First-principles data

GGA-PBEsol gives strontium gold antimonide (SrAu4Sb4) [I4/m] a unit cell dimension a of 9.591 angstrom, a length of lattice vector c of 5.274 angstrom, a crystal density of 9.327 g/cm3 and an avg. NN distance rNN of 2.715 angstrom.
r2SCAN+D3(BJ) predicts that C22H12Se4 [P-1] has an electron effective mass of 1.97 m_e.
r2SCAN+D3(BJ) predicts that osmium oxide (OsO4) [C2/c] (at 1.5 GPa) has a median of the optical transition energies of 6.167 eV.
r2SCAN meta-GGA predicts that Pd6NiAu intermetallic [P4/mmm] (FM ordering) (remark: doubtful) has a total magnetic moment per atom of 0.33 Bohr magnetons per atom.
r2SCAN meta-GGA gives Ag2SiSSe2 [Cmc21] a theoretical energy band gap of 1.16 eV.
PBEsol+SOC gives EuPd5 intermetallic [P6/mmm] a theoretical energy band gap of 0.00 eV.
PET-OMAD-S (machine-learned potential) predicts that ordered Mg0.25Cd0.25Hg0.5Se [P3m1] has an enthalpy of formation of -0.54 eV/atom.
r2SCAN meta-GGA predicts that NaCl-type SrO has an electron effective mass of 0.51 m_e. In experiments on it, the electron mass is 0.77 m_e (polaron, Hall mobility).
GAM gives Co4Pt5Cu intermetallic [P4/mmm] ((001) plane strained biaxially by +1%) an electronic density of states near the Fermi level (within about 0.2 eV) of 1.039 states/eV per atom, an electron spin polarization in an energy window around EF of -71.81 % and a maximum local spin moment of 2.098 μB.
GGA-PBEsol gives cesium lead chloride (CsPbCl3) [Pm-3m] (in the unit cell of CsPbBr3) a harmonic mean of the directional hole effective masses of 0.256 m_e.
rev-vdW-DF2 predicts that zirconium nickel antimonide (ZrNiSb) [Cmcm] has an enthalpy of formation of -0.46 eV/atom.
TASK predicts that cinnabar-type HgO (+2% uniaxial deformation along [11-20]) (remark: doubtful) has a harmonic mean of the directional hole effective masses of 2.018 m_e.
optB88-vdW gives HIrS2 [Pmn21] a theoretical direct band gap of 0.672 eV.
HSE06+BSE predicts that Lu2C2N4O [C2/c] ((001) plane strained biaxially by -1.5%) (remark: doubtful) has an Eb (lowest direct exciton) of 0.606 eV and a refractive index at 589 nm including excitonic effects of 2.246.
r2SCAN meta-GGA predicts that Cu2BiAlSe4 [I-42m] (on the lattice of Cu2TlAlSe4) has a harmonic mean of the directional hole effective masses of 0.504 m_e.
MACE-MPA-0 (machine-learned potential) gives ordered CsCd0.5Zn0.5F3 [I4/mmm] a cell volume per atom of 17.3 A^3/atom.